* orthorhombic ordered In<sub>0.75</sub>Ga<sub>0.25</sub>Sb<sub>0.5</sub>As<sub>0.5</sub> (space group Amm2): r²SCAN energy of mixing from In3GaAs4 and In3GaSb4 in the Amm2 structure 3.168 meV/atom
* monoclinic ordered In<sub>0.75</sub>Ga<sub>0.25</sub>Sb<sub>0.25</sub>As<sub>0.75</sub> (space group Pm): HSE06 (remark: doubtful: the cell and its end members may not have kept one structure) energy of mixing from In3GaAs4 and In3GaSb4 in the Amm2 structure 25.48 meV/atom